DFT results

| formula | symmetry | system | theory | remark | result |
|---|---|---|---|---|---|
| HfO2 | Pca21 | Gd on Hf's site | HSE | the host's gap may be too narrow; not checked against measurements; 4f levels left out | transition level above valence band (+1/-1) 0.69 eV; transition level below conduction band (+1/-1) 5.40 eV |
| amorphous In-Ga-Zn-O (In:Ga:Zn = 1:4:1) | - | O atom (bonded to 2 Ga and 2 Zn at 1.86 to 2.22 Å), defect-free, melt-quenched sample 5 | r²SCAN with semicore states | such values missed their lab check; a learned potential made the glass | quadrupole coupling C_Q of ¹⁷O 3.81 MHz |
| the reactant complex of the gas-phase addition WOF4 + SiH3N(CH3)2 → W(N(CH3)2)(SiH3O)F4 | - | singlet | ωB97M-V//ωB97X-D3(BJ) | not checked against measurements | enthalpy at 298 K relative to the separated reactants -63.2 kJ/mol |
| wurtzite AlN containing 4.17 at.% antimony relative to total cations | - | relaxed lattice parameters and positions (zero stress), one Al$_{46}$Sb$_2$N$_{48}$ SQS, no configurational averaging | DFT-LDA | the same calculation in HSE06 missed its lab check | calculated band gap (counting any defect levels) 2.01 eV |
| amorphous ternary oxide containing indium and gallium in a mole ratio of 3 to 1 | - | Ga atom (bonded to 4 O; 2.30 Å from the defect) at an O vacancy (charge +2; the missing O was bonded to 2 In and 2 Ga; nearest metals Ga at 2.3 Å, In at 2.3 Å, Ga at 2.4 Å, In at 2.6 Å and Ga at 3.4 Å) | r²SCAN | such values missed their lab check; a learned potential made the glass; includes a lasting rearrangement of the glass | quadrupole coupling C_Q of ⁷¹Ga 28.6 MHz; field-gradient asymmetry η 0.51 |
| zinc-blende indium phosphide | - | indium-on-phosphorus antisite defect (InP), charge +1, spin 3/2, about Td symmetry, nucleus: P with 4 In at 2.55 to 2.56 Å, 8.38 Å from the atom with the most spin, mean of 12 alike | PBEsol on HSE06 geometries | the isotropic part lacks core polarization; in a test radical the isotropic part was over 25% off the all-electron value | isotropic ³¹P hyperfine coupling a 7.94 MHz; axial ³¹P hyperfine coupling b (A∥ = a + 2b) 1.99 MHz |
| rutile titanium dioxide | - | nickel substituting for titanium (NiTi), total spin moment of 0 μB in the 0 charge state and 1 μB in the -1 charge state | HISS | the same atoms are lower as another defect; the spin is unsure; a lower electronic state was found; depends on the cell's size; such barriers missed their lab check, and real ones can be far lower | Marcus capture barrier (electron capture at charge 0) 1.23 eV |
| the gas-phase dissociation Fe(C6H6)(C4H6)⁺ → Fe(C4H6)⁺ + C6H6 | - | ligand: butadiene | ωB97M-V//ωB97X-D3(BJ) | not checked against measurements; the double hybrid and the other functionals disagree | dissociation energy at 0 K 2.23 eV |